Formula  Symmetry  Theory  Renormalised Coulomb pseudopotential (phonon energy 25 meV)
ScBeSi  P6̄m2  a calculation of the electrons' pair interaction (RPA screening on LDA's bands, with Morel-Anderson retardation)  0.10
Zr₆TiN₆H₂  R3̄m  a calculation of the electrons' pair interaction (RPA screening on LDA's bands, with Morel-Anderson retardation)  0.09
TiMo₂C₂  R3̄m  a calculation of the electrons' pair interaction (RPA screening on LDA's bands, with Morel-Anderson retardation)  0.11